Simulation summary

ScTe [P63/mmc, #194], Br-on-Te substitution (Br_{Te}) (site 2 of 2), 1-in-16 replacement by MS0 => energy of substitution 0.84 eV
HfCuTlS3 [Cmcm, #63], Zr-on-Hf substitution (Zr_{Hf}), 1-in-6 replacement by SevenNet-l3i5 (machine-learned potential) => energy of substitution 0.09 eV